Simulation summary

* Fe<sub>8</sub>SnSe<sub>18</sub> (space group P2<sub>1</sub>): r²SCAN+rVV10 density 7.03 g/cc, formation energy with respect to competing phases 38 meV atom⁻¹, cohesion energy 3.70 eV per atom